Computed values

zinc-blende GeSi (F-43m), N on Ge's site, ordered model, neutral, 1 unpaired electron, N relaxed off the site by PBEsol (remark: from a small supercell, whose images affect the defect strongly) -> distance from N to Si (the 3 nearest Si among the neighbors of N and of its starting site) 1.85 Å, stretching force constant between N and Si (the 3 nearest Si among the neighbors of N and of its starting site) 7.9 eV/Å², distance from N to Si (the 4th nearest Si among the neighbors of N and of its starting site) 3.11 Å, stretching force constant between N and Si (the 4th nearest Si among the neighbors of N and of its starting site) -0.2 eV/Å²